Formula	Symmetry	expt.	Theory	Calculated band gap [eV]
Ca4SnTe5	P4/nmm	-	HSE06	0.92
rock-salt BaO	Fm-3m	band gap = 3.98 eV (NaCl structure, 2 K, direct, at X)	DD-r²SCANH with spin-orbit coupling	4.29
MgThV$_{2}$O$_{8}$	P2$_{1}$	-	r²SCAN+U	3.65
K$_{4}$Pt	R-3m	-	r²SCAN+rVV10	0.00
BaSrZnGe	F-43m	-	HSE06	0.00
ZnGe$_{4}$Te$_{5}$	P3m1	-	r²SCAN+rVV10	0.80
α-manganese(II) telluride	-	band gap = 1.27 eV (NiAs type)	r²SCAN+U	1.09
Al$_{2}$H	P4$_{2}$/mnm	-	r²SCAN	0.00
Rb$_{5}$Li$_{8}$Mg$_{6}$H$_{8}$F$_{17}$	Amm2	-	r²SCAN+rVV10	3.37
Ba$_{6}$Sr$_{4}$Mg$_{2}$Ga$_{2}$OsTa$_{2}$W$_{3}$O$_{30}$	P3m1	-	r²SCAN+U	0.65
Li$_{3}$Ag$_{2}$Zn$_{4}$	P-3m1	-	r²SCAN	0.00
PtSiS	Pca21	-	HSE06	1.84
Ag$_{7}$Cd$_{3}$Ga$_{9}$Te$_{20}$	R3	-	HSE06	1.56
BiNbO$_{2}$(SeO$_{3}$)$_{2}$	Aem2	-	DD-RSH-CAM with spin-orbit coupling	4.54
AlGe$_{2}$Si$_{2}$As	P3m1	-	HSE06	0.98
MgAlIrS$_{4}$	Imma	-	HSE06	1.41